Simulation summary

Ta-Ru-Co compound TaRuCo [P6_3/mmc], -1.5% strain applied along the [0001] axis | v2-sregTM | density of states N(E) averaged over approximately E_F ± 0.2 eV: 0.636 states/eV per atom
Rh-Pd-In compound RhPd2In3 [P4/mmm] | r2SCAN+SOC | density of states N(E) averaged over approximately E_F ± 0.2 eV: 0.431 states/eV per atom
Rh-Pd-Zn-Ga compound RhPdZnGa [F-43m] | DFT (LDA) | density of states N(E) averaged over approximately E_F ± 0.2 eV: 0.476 states/eV per atom | average electron speed at the Fermi level: 5.025 10⁵ m/s
Pd-In compound Pd2In3 [P-3m1], (0001)-plane biaxial strain: -2.4%, cell clamped out of plane | SCAN | density of states N(E) averaged over approximately E_F ± 0.2 eV: 0.246 states/eV per atom
AgNiTe2 (silver nickel telluride) [R-3m] | DFT (r2SCAN) | density of states N(E) averaged over approximately E_F ± 0.2 eV: 0.591 states/eV per atom | average electron speed at the Fermi level: 5.561 10⁵ m/s | unscreened plasma energy averaged over polarisation directions: 5.401 eV | unscreened plasma energy in the basal plane: 5.791 eV | intraband plasma energy for polarisation parallel to the c axis: 4.520 eV | direction-averaged ρλ: 11.16 10⁻¹⁶ Ω m²
LaInSiSn [Pmmm] | hybrid DFT (HSE06) | density of states N(E) averaged over approximately E_F ± 0.2 eV: 0.440 states/eV per atom | average electron speed at the Fermi level: 7.650 10⁵ m/s
Sr-La-Cu-In compound SrLaCuIn [F-43m] | DFT (r2SCAN) | density of states N(E) averaged over approximately E_F ± 0.2 eV: 0.707 states/eV per atom | average electron speed at the Fermi level: 4.268 10⁵ m/s | unscreened plasma energy averaged over polarisation directions: 4.055 eV | direction-averaged ρλ: 15.67 10⁻¹⁶ Ω m²
Ca-Pd-Ga compound CaPd2Ga3 [P6/mmm] | hybrid DFT (HSE06) | density of states N(E) averaged over approximately E_F ± 0.2 eV: 0.383 states/eV per atom | G_H: 45.40 GPa | VRH Young's modulus: 117.7 GPa | elastic stiffness coefficient c11: 141.5 GPa | elastic stiffness coefficient c12: 54.56 GPa | elastic stiffness coefficient c13: 74.33 GPa
Sc2P (scandium phosphide) [P4/nmm] | hybrid DFT (HSE06) | density of states N(E) averaged over approximately E_F ± 0.2 eV: 0.560 states/eV per atom | G_H: 74.21 GPa | VRH Young's modulus: 178.6 GPa | elastic stiffness coefficient c11: 176.1 GPa | elastic stiffness coefficient c12: 56.26 GPa | elastic stiffness coefficient c13: 49.13 GPa
Nb3TiCN3 [P4mm] | DFT (PBEsol) | density of states N(E) averaged over approximately E_F ± 0.2 eV: 0.437 states/eV per atom | G_H: 178.4 GPa | VRH Young's modulus: 451.5 GPa | elastic stiffness coefficient c11: 558.1 GPa | elastic stiffness coefficient c12: 282.1 GPa | elastic stiffness coefficient c13: 126.7 GPa
Sc-Zr compound Sc3Zr [Cmmm] | DFT (PBEsol) | density of states N(E) averaged over approximately E_F ± 0.2 eV: 1.594 states/eV per atom | average electron speed at the Fermi level: 2.189 10⁵ m/s | G_H: 29.88 GPa | VRH Young's modulus: 77.65 GPa | unscreened plasma energy averaged over polarisation directions: 3.617 eV | direction-averaged ρλ: 10.52 10⁻¹⁶ Ω m²
Ti2GaO (titanium gallium oxide) [R3m] | r2SCAN+D3(BJ)-ATM | density of states N(E) averaged over approximately E_F ± 0.2 eV: 0.711 states/eV per atom | average electron speed at the Fermi level: 2.010 10⁵ m/s